Simulation summary

| compound | symmetry | system | theory | result |
|---|---|---|---|---|
| Mo₂SSe₂Te | Cm | nanosheet, layer count 4 | HSE06+D3 | nearest-neighbor distance averaged over all atoms 2.476 Å; thickness t measured between outermost atomic centres 23.73 Å; average interlayer distance d 6.777 Å |
| NbW | - | (111)-cut slab, approximately 7 Å thick, with Mo on the outermost Nb sites | DFT (PBEsol) | nearest-neighbor distance averaged over all atoms 2.606 Å; thickness t measured between outermost atomic centres 5.934 Å; minimum distance d_min from a substitution site to any atom in the rest of the slab 2.510 Å |